## reaction ZrF2* → ZrF* + F* on Si-terminated ZrSi2(021) (axes c < a < b)
harmonic transition-state theory on RPBE//rev-vdW-DF2 results
base-10 logarithm of the forward reaction rate constant in s⁻¹ at 200 °C: 5.6
base-10 logarithm of the forward reaction rate constant in s⁻¹ at 300 °C: 6.8
base-10 logarithm of the forward reaction rate constant in s⁻¹ at 400 °C: 7.7
log10 of the backward rate constant in site⁻¹ s⁻¹ at 300 °C and unit coverages: 8.8

## surface reaction AlH(CH3)2Cl(ads) + NiCl(ads) → Al(CH3)2Cl(ads) + NiHCl(ads) on Al-terminated NiAl(100)
harmonic transition-state theory on r2SCAN+rVV10//rev-vdW-DF2 results
remark: the same calculation in rev-vdW-DF2 missed its lab check on barriers; a bond is so stretched that an adsorbate may be little more than its pieces; further bonds break past the saddle
base-10 logarithm of the per-site forward rate constant in s⁻¹ at 200 °C and unit coverages: 5.4
base-10 logarithm of the per-site forward rate constant in s⁻¹ at 300 °C and unit coverages: 6.9
base-10 logarithm of the per-site forward rate constant in s⁻¹ at 400 °C and unit coverages: 8.0

## the reaction SiH2Cl2* → SiH2Cl* + Cl* on Si-terminated TaSi2(10-12) precovered with 7.9 CH3 per nm², 1.53 nm² cell
harmonic transition-state theory on optB88-vdW//rev-vdW-DF2 results
remark: the same calculation in rev-vdW-DF2 missed its lab check on clean surfaces' barriers; the surface itself rearranges; an adsorbed state may be short-lived; it may split as it lands; the layer has a lower arrangement that the search missed; the layer rearranges into a higher form than its reference, and a lower one may exist; the barrier may be far too high, as the top wasn't joined to the reactant; no saddle, as the path falls straight to the products; further bonds break past the saddle
base-10 logarithm of the forward reaction rate constant in s⁻¹ at 200 °C: -15.5
base-10 logarithm of the forward reaction rate constant in s⁻¹ at 300 °C: -11.0
base-10 logarithm of the forward reaction rate constant in s⁻¹ at 400 °C: -7.9

## CH3CHCH3* → CH3CCH3* + H* on the Mo/Si-terminated (110) surface of tetragonal MoSi2
harmonic transition-state theory on r2SCAN+rVV10//rev-vdW-DF2 results
remark: the same calculation in rev-vdW-DF2 missed its lab check on barriers
base-10 logarithm of the forward reaction rate constant in s⁻¹ at 200 °C: 5.6
base-10 logarithm of the forward reaction rate constant in s⁻¹ at 300 °C: 6.9
base-10 logarithm of the forward reaction rate constant in s⁻¹ at 400 °C: 7.8
log10 of the backward rate constant in site⁻¹ s⁻¹ at 300 °C and unit coverages: 5.4